Computed values

Within r2SCAN, sulvanite-type Cu3TaSe4 [P-43m] is found to have a volume of 23 Å³/atom.
Within PBE+D2, Sr2KAsBr2 [P-6m2, hexagonal] is found to have a volume of 34 Å³/atom.